First-principles data

rev-vdW-DF2 predicts that Gd2S3-type O3Sc2 has a calculated band gap of 2.39 eV. Measurements on O3Sc2 (Ia-3) find a band gap of 6.0 eV (approximate).
r²SCAN predicts that Al4As3B2P3 (space group P3m1) has an energy of formation of -0.25 eV per atom.